{"formula": "AgSn2", "sg": "P63/mmc", "xc": "PBEsol", "(ρλ)_c [10⁻¹⁶ Ω m²]": 8.973}